First-principles data

compound, system, theory, thermochemical threshold energy at 0 K [eV]
gas-phase dissociative ionization e⁻ + n-C5H12 → nBu⁺ (rearranged) + CH3 + 2 e⁻, parent molecule: pentane, PBE0-D3(BJ)//ωB97X-D3(BJ), 10.71